Computed values

At the HSE06, of the electrons alone, at long wavelengths level, Ag3 O4 V1 in C2/c, no. 15 shows a birefringence Δn of 0.110 and an index of refraction (n) of 2.100. According to r2SCAN meta-GGA, GaHf4N3 in P63/mmc has a magnetization M of 0.0 μ_B/atom. According to r2SCAN+U, FeSbO4 in I41md has a maximum local magnetic moment of 4.00 μ_B, a spontaneous magnetization of 0.00 T and a magnetic energy difference ΔE = E_other − EFM (lowest-energy other order) of -102 meV per magnetic atom. At the r2SCAN+rVV10, against HSE06's band edges level, Sn substituting for Te in Al2 Ge1 Te1 in I-42d, no. 122 shows a defect donor level below the conduction band edge of 1.56 eV and a depth of the defect's deepest level from the nearer band edge of 0.69 eV. At the the study of a defect (r2SCAN, against HSE06's band edges) level, Re substituting for Cu in Cu2 Ge1 S2 Te1 in Imm2, no. 44 shows a ΔHf of the defect at EF = E_VBM + Eg/2 in its most favorable growth limit of 2.85 eV. According to r2SCAN meta-GGA, a Hf2 N3 Sc2(101) slab in C2/m, no. 12 has an electron work function of 2.6 eV. According to RPBE, Al1 Hf2 Si1 in Amm2, no. 38 (remark: −1.35 eV on another face) has a CO adsorption energy (RPBE) of -1.611 eV. According to r2SCAN meta-GGA, CaCuN in P42/mmc has a D_calc of 4.30 g/cm³, an energy relative to the most stable decomposition products of -62 meV atom⁻¹ and an atomisation energy per atom of 4.25 eV/atom. At the r2SCAN meta-GGA level, N3 Sc2 Zr1 in Immm, no. 71 shows an αV/3 at 300 K (r2SCAN, full QHA) of 7.1 ×10⁻⁶ K⁻¹ and a percentage of the positive CTE contribution offset by negative-Grüneisen modes at 300 K (r2SCAN) of 0.00 %. At the HSE06 hybrid DFT level, Sn1 Te4 Zr1 in Cmc21, no. 36 shows a calculated Eg^dir of 0.84 eV and a calculated band gap including spin-orbit coupling of 0.64 eV. According to PBE0, thortveitite-type In2Ge2O7 in C2/m has a calculated Eg^dir of 4.62 eV, a calculated band gap including spin-orbit coupling of 4.62 eV, a D_calc of 5.68 g/cm³ and an energy relative to the most stable decomposition products of -27 meV atom⁻¹. In experiments on it, the band gap is 4.43 eV. According to r2SCAN meta-GGA, a Co1 Ta5(001) slab in C2/m, no. 12 has a surface energy of 2.7 J/m2. According to r2SCAN+rVV10, against HSE06's band edges, N substituting for S in Ag2 Cd1 S2 Se2 Sn1 in C2, no. 5 has an EA − EV of 0.66 eV, a depth of the defect's deepest level from the nearer band edge of 0.35 eV, a defect luminescence band maximum of 0.46 eV and a classical capture barrier of 0.27 eV. According to r2SCAN+rVV10, Li2 Se2 in P-1, no. 2 has a calculated energy gap of 0.9 eV. According to r2SCAN meta-GGA, N6 Zr5 in C2/m, no. 12 has a D_calc of 6.33 g/cm³, an energy relative to the most stable decomposition products of 28 meV atom⁻¹, an atomisation energy per atom of 7.03 eV/atom and a DOS at the Fermi level of 0.25 per eV per atom. At the r2SCAN+rVV10 level, As4 Ga4 Hg1 S1 in Cm, no. 8 shows a ΔEf of -0.4 eV/atom. According to r2SCAN meta-GGA, Cr1 Ir1 O4 in I41md, no. 109 (remark: the magnetic order is undecided) has a maximum local magnetic moment of 2.01 μ_B, a spontaneous magnetization of 0.21 T, an absolute value of the spin polarization at EF of 1 % and a magnetic energy difference ΔE = E_other − EFM (lowest-energy other order) of 2 meV per magnetic atom. At the r2SCAN meta-GGA level, Cu1 Li1 Pd1 in P3m1, no. 156 shows a ΔEf of -0.2 eV/atom. According to HSE06 hybrid DFT, KTP-type AgTiO(PO4) has a calculated Eg^dir of 4.20 eV and a calculated band gap including spin-orbit coupling of 4.11 eV. At the r2SCAN meta-GGA level, F24 In7 Mg1 Si4 in P-43m, no. 215 shows a magnetization M of 0.0 μ_B/atom. At the r2SCAN meta-GGA level, Ag1 Ga1 Se3 Zn1 in Cc, no. 9 shows a D_calc of 5.50 g/cm³, an energy relative to the most stable decomposition products of 19 meV atom⁻¹ and an atomisation energy per atom of 3.08 eV/atom. According to r2SCAN meta-GGA, the (100) surface of Zr3Ni3N in Fd-3m (no spin) has a surface energy of 2.3 J/m2. According to the study of a defect (r2SCAN, against HSE06's band edges), a Cl interstitial in O24 Ti7 Zr5 in Pc, no. 7 has a ΔHf of the defect at EF = E_VBM + Eg/2 in its most favorable growth limit of 4.47 eV and a midgap interstitial formation energy E_form relative to the elemental phase of 3.27 eV. At the HSE06, as a correction to r2SCAN+rVV10 level, a Ge1 Pt1 Se1(100) slab in Pca21, no. 29 (atoms: as cut) shows an ionisation energy calculated with HSE06 of 5.75 eV and an electron affinity χ calculated with HSE06 of 4.66 eV.